Calculated properties

amorphous InGaZnO4 with a low mass density of 4.75 g cm⁻³, O atom (bonded to 1 In, 1 Ga and 2 Zn; 3.32 Å from the defect) at an O vacancy (charge +2; the missing O was bonded to 2 In and 1 Zn; nearest metals In at 2.2 Å, Zn at 2.3 Å, In at 2.4 Å, Ga at 3.2 Å and In at 3.5 Å) by r²SCAN (remark: such values missed their lab check; a learned potential made the glass; includes a lasting rearrangement of the glass) → quadrupole coupling C_Q of ¹⁷O 3.28 MHz, field-gradient asymmetry η 0.25